bare (010) face of beta-Ga₂O₃, surface Ga atom (bonded to 4 O; 0.4 Å below the surface's top heavy atom; one of 4 alike) by PBEsol ΔSCF on r2SCAN+rVV10 geometries (remark: its lab check passed, but had no case like this; the surface is metastable, as it has a lower form; its calibration, in a metal, may not carry over) → core-level Ga 2p3/2 binding energy (from the vacuum level, calibrated to one measured line) 1123.13 eV
bare amorphous InGaZnO4, surface Ga atom (bonded to 3 O, and to N of the adsorbate; 1.1 Å below the adsorbate-free surface's top heavy atom) beside intact adsorbed SiH(NMe2)3, coverage 0.86 per nm² by HSE06 ΔSCF on r2SCAN+rVV10 geometries (remark: its lab check passed, but had no case like this; one small patch, and a learned potential made the glass; its calibration, in a metal, may not carry over; at best metastable, as a reacted form is lower; a bond of the surface opens) → core-level Ga 2p3/2 binding energy (from the vacuum level of the adsorbate-free surface, calibrated to one measured line) 1123.71 eV